First-principles data

Task: estimate the PBE result for monoclinic ordered In₀.₅Al₀.₅N (Cm, #8).
Answer: ⟨d⟩ from the In site to its 4 NNs 2.150 Å

Q: What does PBE give for LuInO3 (C2/m)?
A: The ⟨d⟩ from the In site to its 4 NNs is 2.173 Å.

Q: What does PBE give for monoclinic ScIn₂AlO₆ (Cm, #8)?
A: The ⟨d⟩ from the In site to its 4 NNs is 2.121 Å.

Task: estimate the PBEsol result for monoclinic In₇P₄As₂Sb (Cm, #8).
Answer: ⟨d⟩ from the In site to its 4 NNs 2.613 Å

Task: estimate the rev-vdW-DF2 result for monoclinic InB₃N₂P₂ (Cm, #8).
Answer: ⟨d⟩ from the In site to its 4 NNs 2.186 Å

Task: estimate the r²SCAN+D3(BJ) result for In4Se3S (Cm).
Answer: ⟨d⟩ from the In site to its 4 NNs 2.657 Å

Q: What does PBEsol give for monoclinic In₂AlBN₄ (Cm, #8)?
A: The ⟨d⟩ from the In site to its 4 NNs is 2.124 Å.

Task: estimate the PBEsol result for monoclinic ordered InP₀.₂₅As₀.₇₅ (Pm, #6).
Answer: ⟨d⟩ from the In site to its 4 NNs 2.615 Å

Task: estimate the PBEsol result for monoclinic ordered InP₀.₄As₀.₆ (Cm, #8).
Answer: ⟨d⟩ from the In site to its 4 NNs 2.601 Å

Q: What does PBEsol give for monoclinic InB₄P₅ (Cm, #8)?
A: The ⟨d⟩ from the In site to its 4 NNs is 2.435 Å.

Q: What does PBE give for Y2InBN4 (Cm)?
A: The ⟨d⟩ from the In site to its 4 NNs is 2.206 Å.

Task: estimate the PBE+D3(BJ) result for monoclinic In₈Te₃Se₃S₂ (Pm, #6).
Answer: ⟨d⟩ from the In site to its 4 NNs 2.728 Å

Task: estimate the PBEsol result for Sc2In3B3N8 (Pm).
Answer: ⟨d⟩ from the In site to its 4 NNs 2.120 Å

Q: What does PBEsol give for Ga2In2AsSb3 (Pm)?
A: The ⟨d⟩ from the In site to its 4 NNs is 2.750 Å.

Q: What does PBEsol give for CuInSi2O6 (C2/c)?
A: The ⟨d⟩ from the In site to its 4 NNs is 2.056 Å.

Q: What does PBE give for InAl5P6 (Cm)?
A: The ⟨d⟩ from the In site to its 4 NNs is 2.532 Å.

Task: estimate the r²SCAN result for monoclinic Ga₃InAs₃Sb (Cm, #8).
Answer: ⟨d⟩ from the In site to its 4 NNs 2.671 Å

Q: What does PBE give for monoclinic ordered Ga₀.₇₅In₀.₂₅N (Cm, #8)?
A: The ⟨d⟩ from the In site to its 4 NNs is 2.129 Å.